Zn5Cd3S2Se4Te2 (space group Cm) was studied in vdW-DF3-opt1 (remark: doubtful: it includes the strain energy of another functional's geometry), where its enthalpy of mixing ΔH_mix from the Amm2 end members Cd4SSe2Te and Zn4SSe2Te equals 17.06 meV atom⁻¹.